DFT results

Calculations on Li2Fe2NbO6 [P1, triclinic] with r2SCAN+U yield a volumetric mass density of 4.73 g/cm^3.
Calculations on CrRuOs [Ama2, orthorhombic] with r2SCAN yield a volumetric mass density of 14.14 g/cm^3, a decomposition energy (negative if stable) of 122 meV/atom, an atomization energy per atom of 5.85 eV/atom and a total DOS at the Fermi energy of 0.84 per eV per atom.
Calculations on Ge3Sb4O12 [R3] with PBE yield a volumetric mass density of 2.75 g/cm^3, a decomposition energy (negative if stable) of 49 meV/atom and an atomization energy per atom of 4.54 eV/atom.
With r2SCAN+rVV10, we obtain for BaSnS2 [P21/c, monoclinic] a volumetric mass density of 4.72 g/cm^3 and an atomization energy per atom of 4.41 eV/atom. Experiment gives it a density of 4.65 g/cm³ (monoclinic, calculated from X-ray cell).